Computed values

B2H6 on anatase TiO2(101) fluorinated to 5.2 nm⁻² terminal F plus 5.2 nm⁻² bridging F, molecularly adsorbed at 0.86 per nm²
functional: HSE06-D3//r2SCAN+rVV10
remark: not checked against measurements
E_ad (negative values indicate attraction to the surface): -0.28 eV

hydroxylated α-cristobalite SiO2(101) (single silanols, 4.9 OH/nm²), band of the bend of OH bonded to Si (mixed with the Si-O stretch of OH bonded to Si; motion of the slab's own bonds; the lower in wavenumber of 2 such; one mode per cell) at the reacting site before the step O-SiMe3* + MoO2Cl2 → O-MoO2Cl* + SiMe3Cl (earlier: SiMe3(NMe2) binds at O-H and loses NMe2 as HNMe2), computational cell 1.6 nm² in area
functional: r2SCAN+rVV10
assigned motion's contribution to the vibrational band: 39 %

Be-substituted m-phase HfO2 (P21/c) with a Be cation fraction of 3.12% and a compensating O-vacancy fraction of 1.56%, epitaxial constraint: polar phase (001), biaxial strain -2%, orientation of lowest energy for this phase, 1 SQS, Hf31BeO63
functional: HSE06 on r2SCAN+rVV10 geometries
remark: not checked against measurements
computed bandgap (counting any defect levels): 5.41 eV

4H-silicon carbide, N replacing C next to N replacing C, energetically preferred configuration in each charge state
functional: HSE06
remark: the pair may not be bound; not checked against measurements
ΔV_rel (q = +2, E_F = E_V): -5.3 Å3
relaxation volume at charge +2, Fermi level at the bottom of the conduction band: -4.6 Å3
strain derivative of the defect formation energy, dE_f/dε, for biaxial tension in the (001) plane, q = +2, E_F at the VBM: 58 meV/%
strain derivative of the defect formation energy for uniaxial stress along [100] (tensile strain positive), charge state +2, E_F at the VBM, minimum over defect orientations: 19 meV/%
upper limit over orientations of the formation energy vs. tensile strain slope, uniaxial stress along [100], charge +2, Fermi energy at the valence band edge: 25 meV/%

indium gallium oxide (amorphous, 2 In per 1 Ga), O atom (bonded to 3 In and 1 Ga; 3.23 Å from the defect) at interstitial H (charge +1; as a hydroxyl; nearest metals In at 2.5 Å, In at 2.6 Å, Ga at 2.6 Å, In at 3.0 Å and In at 3.3 Å)
functional: r2SCAN
remark: such values missed their lab check; a learned potential made the glass
¹⁷O quadrupole coupling constant (C_Q): 2.00 MHz
EFG asymmetry parameter η: 0.27

TaN [P-62m], dissolved Si, rich limits set by the pure elements or spontaneous vacancies, ignoring other compounds
functional: r2SCAN
remark: not checked against measurements; may not be converged with the cell's size; this route is in doubt
equilibrium activation energy for diffusion by the interstitial mechanism, relative to its most stable site (Ta-rich limit): 7.15 eV
equilibrium activation energy for diffusion by the interstitial mechanism, relative to its most stable site (N-rich limit): 9.85 eV

amorphous Ga-Zn oxide (Ga:Zn = 2:1), Zn atom (bonded to 5 O; to 6 O without the defect; 3.83 Å from the defect) at an O vacancy holding one H (charge +1; as H on metal; the missing O was bonded to 2 Ga and 2 Zn; nearest metals Ga at 2.2 Å, Zn at 2.4 Å, Ga at 2.4 Å, Zn at 2.6 Å and Ga at 3.5 Å)
functional: HSE06 on r2SCAN geometries
remark: such values missed their lab check; a learned potential made the glass
electric quadrupole interaction constant C_Q(⁶⁷Zn): 20.4 MHz

a-ZrF4, reaction Zr* + TMEDA(g) → Zr(TMEDA)* (TMEDA = tetramethylethylenediamine) at a top Zr atom (originally bonded to 6 F), periodic surface cell, 1.39 nm² in area
functional: HSE06-D3(BJ)//r2SCAN+rVV10
remark: not checked against measurements; one site of one small amorphous model
energy change on ligand uptake: -2.34 eV

Si3Ge (P-4m2) with Al on 0.521% of the Si sites (1.9×10²⁰ cm⁻³), ordered alloy, periodic array of neutral dopants, site beside 2 Si and 2 Ge, at the undoped r2SCAN lattice, site symmetry mm2, no spin-orbit coupling
functional: LAK on r2SCAN geometries
remark: the same calculation in HSE06 missed its lab check; another form is close in energy, and other methods may prefer it
c-axis optical mass m*_opt (undoped host, rigid bands, same hole concentration): 0.326 m₀
hole optical effective mass perpendicular to c from the rigid bands of the pristine host at equal carrier density: 0.330 m₀

a shorted capacitor of wurtzite Al0.67Sc0.33N (0001) on Mo(110) and under Ru(0001), 8 cation planes thick, ordered alloy with zigzag chains of the rarer cation, bcc Mo and hcp Ru strained to fit the film, abrupt single-domain model, at the top electrode
functional: TASK on r2SCAN+rVV10 geometries
remark: the same calculation in r2SCAN+rVV10 missed its lab check; includes any change in the interface's bonding
electron barrier change ΔΦ_n upon polarization switching (away from the electrode minus toward it): -0.02 eV

cobalt monosilicide [P2_13, no. 198], He in an interstitial position, most stable position, referenced to gas-phase He
functional: RPBE on rescaled r2SCAN geometries
remark: not checked against measurements
energy of solution ΔE_sol (ZPE not included): 5.78 eV
ZPE-corrected solution energy (ZPE from r2SCAN): 5.90 eV

sixth transition state in the aqueous cleavage of the Si-O bond of SiF3-OSiH3 (a cluster model of SiO2) by NH2OH (by its O), 3 further explicit waters, etchant at 1 mol/L, associative path; at this point: Si-O breaks
functional: ωB97M-V/SMD//B3LYP-D4
Wiberg bond index of the Si–O bond to the leaving group: 0.03
charge of the central Si in Knizia's intrinsic atomic orbital scheme: 2.00 e
charge of the departing O atom in the intrinsic atomic orbital basis: -0.92 e

polar orthorhombic ZrO2 (No. 29) with 3.12% of the anions replaced by N and 1.56% of the O sites vacant to balance charge, pseudomorphic to the polar phase's (111) plane biaxially strained by +2%, adopting its own minimum-energy orientation, Zr32O61N2 cell
functional: PBEsol
remark: not checked against measurements
shortest cell edge in the pseudocubic setting: 5.100 Å
middle pseudocubic lattice parameter: 5.112 Å
longest pseudocubic lattice parameter: 5.295 Å

gas-phase oxidative addition of HI to Co(CH2CHCH2)(CO)2 to form CoH(CH2CHCH2)I(CO)2
functional: PW6B95-D3(BJ)//ωB97X-D3(BJ)
remark: the same calculation in ωB97M-V missed its lab check on transition metals' reaction enthalpies; a species has a lower, rearranged form; the path may end in a higher isomer of the product
enthalpy change of the reaction at 298 K: -63.5 kJ/mol

Ti(N(CH3)2)2Cl adsorbed on Al-terminated Al3Ti(110) precovered with 8.6 C per nm², 1.4 nm² cell
functional: optB88-vdW//rev-vdW-DF2
remark: the same calculation in rev-vdW-DF2 missed its lab check on clean surfaces; the surface itself rearranges; the layer rearranges into a higher form than its reference, and a lower one may exist; an adsorbed state may be short-lived; the layer has a lower arrangement that the search missed; may include a further rebuilding of the surface
formation energy w.r.t. Ti(s) + CH4(g) + NH3(g) + HCl(g) + H2(g): -2.38 eV
change in adsorption energy relative to the clean surface (positive = weaker binding): -1.53 eV

acidic Si–O hydrolysis (cluster: Si(OSiH3)F2-OSiH3, model for: SiO2, etchant: aq. H3O⁺), associative attack at 1 molar etchant, with 6 more water molecules included explicitly
functional: LC-ωPBE-D3(BJ)/SMD//B3LYP-D4
remark: this method missed its lab check; probably too high, as the hydronium must stay beside the bond
Gibbs free energy of the reactant complex relative to the separated reactants at 25 °C: 34.0 kJ/mol
activation free energy from the separated reactants to the first transition state (Si–O bond formation) at 25 °C: 62.7 kJ/mol
ΔG for forming the first intermediate, an adduct, from the separate reactants at 25 °C: 43.1 kJ/mol
relative Gibbs energy of TS2 (hydrogen transfer, 25 °C, separated reactants as zero): 48.9 kJ/mol
Gibbs energy ΔG of the 2nd intermediate (addition complex) relative to the infinitely separated reactants at 25 °C: 44.5 kJ/mol
Gibbs free energy change at 25 °C from the isolated reactants to the third transition state (transfer of hydrogen): 56.9 kJ/mol

gas-phase reaction BBr3 + (CH3)3CNH2 → BBr2NHC(CH3)3 + HBr
functional: ωB97M-V//ωB97X-D3(BJ)
Eckart tunnelling factor κ at 100 °C for the highest TS: 1
Eckart tunnelling factor κ at 200 °C for the highest TS: 1
Eckart tunnelling factor κ at 300 °C for the highest TS: 1
Eckart tunnelling factor κ at 400 °C for the highest TS: 1

O vacancy near the interface of SiO2 on Si3N4 (model 2), 2-coordinated site (all Si) in amorphous SiO2, 0.6 Å away from interface 1
functional: HSE06
remark: one site in one model; this method missed its lab check
isotropic part of the 29Si hyperfine tensor at the atom with the largest spin, charge state -1: -833.3 MHz

NiF2(110), reaction NiI* + F* → Ni vacancy + NiFI(g) at a top Ni atom (originally bonded to 5 F), 1.20 nm² cell
functional: ωB97M-V//r2SCAN+rVV10
remark: not checked against measurements
energy to desorb the etch product: 5.33 eV

amorphous oxide with a metal composition of In:Ga:Zn = 1:2:1, O atom (bonded to 2 Ga and 1 Zn; 3.32 Å from the defect) at interstitial H (charge -1; as H on metal; nearest metals Ga at 1.6 Å, Ga at 2.7 Å, Ga at 2.9 Å, Zn at 3.2 Å and Zn at 3.4 Å)
functional: HSE06 on r2SCAN geometries
remark: such values missed their lab check; a learned potential made the glass; usually not the lowest form at this charge
¹⁷O quadrupole coupling constant (C_Q): 5.50 MHz

the gas-phase reaction RuCp2 + Si(NH2)(OSiH3)3 → Ru(NH2)Cp + Si(OSiH3)3(cyclo[CHCHCHCHCH]), second reactant: a molecular model of an amino group on oxide; surface modeled: silicon oxynitride
functional: PW6B95-D3(BJ)//ωB97X-D3(BJ)
remark: not checked against measurements; another of the model's groups binds in the highest saddle, which may lie too low
TS enthalpy at 298 K relative to separated reactants (singlet pathway, step 1 of 2): 211.3 kJ/mol

a-InGaZnO4 (6.9 OH/nm²), band of the bend of OH bonded to two Zn (mixed with the twist of SiH2 bonded to two O; one mode per cell) at the reacting site after the step O-H* + O-SiH2(NHtBu)* → (O)2SiH2* + tBuNH2 (earlier: SiH2(NHtBu)2 binds at O-H and loses NHtBu as tBuNH2), computational cell 1.2 nm² in area
functional: rev-vdW-DF2
remark: not checked against measurements; one small patch, and a learned potential made the glass; the product may have lower forms
IR intensity per cell from the dynamic dipole normal to the surface: 4.2 km/mol

the reaction SiH2Br* → SiH2* + Br* on Si-terminated HfSi(210) (axes b < c < a)
functional: RPBE//rev-vdW-DF2
E_a from the adsorbed reactant: 0.35 eV

wurtzite ZnO [P63mc], Ag on Zn's site next to N on O's site, charge +2, spin 1, about Cs symmetry, nucleus: Zn with 3 O at 1.91 to 1.93 Å and 1 N at 2.05 Å, 2.05 Å from the atom with the most spin
functional: HSE06
remark: rough, as it's sensitive to the k-mesh; the isotropic part lacks core polarization
a_iso(⁶⁷Zn): 7.47 MHz
axial hyperfine parameter b(⁶⁷Zn) (where A∥ = a + 2b): 3.49 MHz

Cu [Fm-3m], cleavage through a sheet of Y on Cu sites in the (100) plane, 3.92 Y per nm² or 1 per 4 primitive cells of the plane, neutral cell, cut between atomic planes 1.79 Å apart
functional: r2SCAN
normal traction T_n at rigid opening δ = 2.2 Å: 4.47 GPa

Ge dangling bond with mixed back-bonding (two Si, one Ge) near SiO2-covered relaxed Si0.5Ge0.5(001), 1.4 Å into the Si0.5Ge0.5 from interface 1, total charge 0, reaction: Ge• + H2O → Ge-OH + H
functional: HSE06
remark: one path at one site in one model; the released atom ends up bonded, not free; not checked against measurements
E_IS relative to neutral DB + H2O(g): 0.20 eV
apparent reaction barrier measured from the isolated neutral dangling bond and gaseous H2O: 1.83 eV
E_FS relative to neutral DB + H2O(g): 1.01 eV

Al(CH3)3 on acac-precovered Rh(111) (1.3 acac/nm²), 1.57 nm² cell, acac: acetylacetonate
functional: rev-vdW-DF2
closest Al(ads)–Rh(surf) contact: 2.45 Å
closest C(ads)–Rh(surf) contact: 2.16 Å
longest Al–C bond in the adsorbed species: 2.42 Å

gaseous C2H2, name: acetylene
functional: binary-encounter-Bethe (BEB) theory on G0W0 levels//ωB97X-D3(BJ)
remark: this method missed its lab check
peak total electron-impact ionisation cross-section: 4.58 Å²

Al(C2H5)3 adsorbed on Al-terminated γ-TiAl(110) precovered with 8.8 CH3 per nm², slab area 1.37 × 10⁻¹⁴ cm² per cell
functional: r2SCAN+rVV10//rev-vdW-DF2
remark: the same calculation in rev-vdW-DF2 missed its lab check on clean surfaces; the surface itself rearranges; the layer has a lower arrangement that the search missed; the search may have missed a lower arrangement of the layer; may include a further rebuilding of the surface; the layer is metastable; the slab's lower magnetic state isn't used
adsorption energy, with more negative values meaning stronger binding: -1.03 eV

near-surface diffusion of F away from the bulk in Ni/Si-terminated NiSi(111), b < a < c, F adlayer at 10.4 nm⁻² (8/cell), most weakly held adatom, most stable subsurface site (≤ 2.15 Å) to most stable surface site, coadsorbed atoms left on the surface
functional: RPBE on rescaled rev-vdW-DF2 geometries
remark: not checked against measurements; metastable, as a structure with another adatom moved lies lower; the saddle leads to a state with another adatom moved
overall energy barrier without zero-point correction: 0.17 eV

amorphous oxide with a metal composition of In:Ga:Zn = 2:1:3, O atom (neighbours Ga at 1.82 Å (which has 4 O), Zn at 1.99 Å (4 O), Zn at 2.04 Å (5 O), Zn at 2.23 Å (5 O)), pristine, quenched model 5, 1 eV broadening, energies calibrated against the measured ZnO peak
functional: LAK with a full core hole on r2SCAN geometries
remark: not checked against measurements; a learned potential made the glass
cross section at the 1st of 3 maxima in the O K-edge NEXAFS spectrum: 1.35 Mb
X-ray absorption cross-section σ at the 2nd of 3 O K-edge peaks: 0.86 Mb
O K-edge absorption cross section at the 3rd of 3 peaks: 0.42 Mb

entrance-channel complex of the gas-phase ScH2Cl + BH3 → ScH3 + BH2Cl exchange reaction, S = 0
functional: r2SCAN-D4//ωB97X-D3(BJ)
remark: not checked against measurements
ΔH(298 K) relative to separated reactants: -262.6 kJ/mol